DFT results

| crystal | symmetry | case | functional | remark | electron effective mass [electron masses] | experiment |
|---|---|---|---|---|---|---|
| ordered Sn₀.₂Si₀.₈C | No. 156 | +1.12% shear strain between [1-100] and [11-20] | GFN1-xTB (tight binding) | doubtful | 0.59 | - |
| perovskite RbMnF₃ | No. 221 | -1.5% biaxial strain in the (001) plane | PBEsol | - | 0.47 | - |
| cubic BaTiO3 | Pm-3m | - | PBE | - | 0.61 | BaTiO3 (phase not stated): electron mass = 10 m_e (smallest effective mass, slightly oxygen-deficient) |
| potassium yttrium fluoride KYF₄ | No. 166 | - | mBJ | doubtful | 2.41 | - |